cubic Mn3Rh [Pm-3m, no. 221], (001) plane strained biaxially by +0.75% | DFT-HSE06 (remark: doubtful: the cell isn't fully relaxed) | lowest ω_opt(Γ) (< 0 if imaginary): 177.1 cm-1
tetragonal Ga4Pb [I4/m, no. 87] | DFT-r2SCAN | lowest ω_opt(Γ) (< 0 if imaginary): 15.37 cm-1
orthorhombic Zr2TaSn [Cmcm, no. 63] | DFT-HSE06 | lowest ω_opt(Γ) (< 0 if imaginary): 81.65 cm-1
trigonal PbRe2O6 [P-31m, no. 162] | DFT-r2SCAN | lowest ω_opt(Γ) (< 0 if imaginary): 54.24 cm-1